When Ti8Ta5N15 (space group P-1) is calculated with r²SCAN, the G-modulus is 182 GPa and the Young's modulus of elasticity is 451 GPa. When ReAl$_2$ (space group I4/mmm) is calculated with r²SCAN, the G-modulus is 81 GPa and the Young's modulus of elasticity is 212 GPa. When MnSiB (space group I4mm) is calculated with r²SCAN, the G-modulus is 212 GPa and the Young's modulus of elasticity is 505 GPa. We ran r²SCAN on NiWN$_2$ (space group P6$_3$/mmc) and found that its G-modulus is 161 GPa and its Young's modulus of elasticity is 408 GPa.